First-principles data

the transition state in the aqueous cleavage of the Si-N bond of Si(OH)-NH at a corner of the cage Si4(NH)6, whose other corners bear H (a cluster model of silicon nitride) by HF with H3O⁺, 3 further explicit waters, etchant at 1 mol/L, its parts already together, direct path with no adduct; at this point: Si-F forms and Si-N breaks; B3LYP-D4/C-PCM; Si-N distance (bond to the leaving group) 1.888 Å; magnitude of the imaginary frequency 105 cm-1; Si-F distance (forming bond) 2.552 Å; angle between the forming bond and the bond to the leaving group 176 degrees
the third transition state in the aqueous cleavage of the Si-N bond of Si(NH2)3-N(CH3)2 (a cluster model of SiCN) by OH⁻, 3 further explicit waters, etchant at 1 mol/L, associative path; at this point: Si-N breaks; B3LYP-D4/C-PCM; Si-N distance (bond to the leaving group) 2.525 Å; magnitude of the imaginary frequency 93 cm-1
TS2 for H3PO4-assisted Si–N hydrolysis of Si(NHSiH3)(NH2)2-NH2 (Si3N4 cluster model) in water, 3 further explicit waters, etchant at 1 mol/L, associative path; at this point: 2 H transfers; B3LYP-D4/C-PCM; Si-N distance (bond to the leaving group) 1.768 Å; magnitude of the imaginary frequency 742 cm-1
the second intermediate in the aqueous cleavage of the Si-N bond of Si(NH2)2F-N(SiH3)2 (a cluster model of silicon nitride) by water, 3 further explicit waters, in pure water, associative path; at this point: adduct; B3LYP-D4/C-PCM; Si-N distance (bond to the leaving group) 1.756 Å; Si-O distance (new bond) 1.680 Å; angle between the new bond and the bond to the leaving group 114 degrees